Task: estimate the r²SCAN+rVV10 result for ScTaCN in P4/nmm (wavelength: 633, thickness: 10).
Answer: CIELAB chroma 9, α_sol (flat surface) 44 %, VLT of a 10 nm film 49 % and bandwidth of hyperbolic dispersion 0.91 eV

Q: What does r2SCAN give for Ir₃Se₈ in R3̄?
A: The CIELAB chroma is 2, the lightness in CIE L*a*b* colour space is 73, the a* value is -2, the b* value is 0.00, the α_sol (flat surface) is 59 % and the light transmittance τv of a layer of thickness 200 nm under daylight illumination is 0.0 %.

Task: estimate the PBEsol result for Zr3Se4 in Cmmm (wavelength: 633, thickness: 10).
Answer: CIELAB chroma 9, α_sol (flat surface) 45 %, VLT of a 10 nm film 53 % and bandwidth of hyperbolic dispersion 0.00 eV

Task: estimate the PBEsol result for CaRh₂P₂ in I4/mmm (wavelength: 800, thickness: 10).
Answer: CIELAB chroma 5, α_sol (flat surface) 47 %, light transmittance τv of a layer of thickness 10 nm under daylight illumination 32 %, bandwidth of hyperbolic dispersion 0.00 eV and reflectivity difference ΔR between polarisations at λ = 800 nm 15 points

Q: What does r2SCAN give for PtCu₃Ga₈ in P4/mmm (wavelength: 532, thickness: 10)?
A: The CIELAB chroma is 3, the α_sol (flat surface) is 34 %, the light transmittance τv of a layer of thickness 10 nm under daylight illumination is 23 %, the bandwidth of hyperbolic dispersion is 0.00 eV and the reflectivity difference ΔR between polarisations at λ = 532 nm is 3 points.

Q: What does r2SCAN give for Ti₂PoS₃ in P6̄m2 (wavelength: 633, thickness: 10)?
A: The CIELAB chroma is 11, the α_sol (flat surface) is 46 %, the light transmittance τv of a layer of thickness 10 nm under daylight illumination is 49 %, the bandwidth of hyperbolic dispersion is 0.30 eV and the reflectivity difference ΔR between polarisations at λ = 633 nm is 21 points.

Q: What does r²SCAN+D4 give for ZrI₃ in P6₃/mcm?
A: The CIELAB chroma is 11, the lightness in CIE L*a*b* colour space is 48, the a* value is 1, the b* value is -11, the lowest plasma energy ħω_p over all polarisations is 0.62 eV and the Q_LSP (−ε′/ε″) at 633 nm is 0.00.

Q: What does r2SCAN give for Ta₂W₂Al₁₁ in C2/m (wavelength: 633, thickness: 10)?
A: The CIELAB chroma is 1, the α_sol (flat surface) is 50 %, the light transmittance τv of a layer of thickness 10 nm under daylight illumination is 17 %, the bandwidth of hyperbolic dispersion is 0.00 eV and the reflectivity difference ΔR between polarisations at λ = 633 nm is 12 points.

Task: estimate the PBE result for Li₂MgSn₂ in I4/mmm (wavelength: 300, thickness: 10).
Answer: CIELAB chroma 14, α_sol (flat surface) 26 %, VLT of a 10 nm film 31 % and bandwidth of hyperbolic dispersion 0.36 eV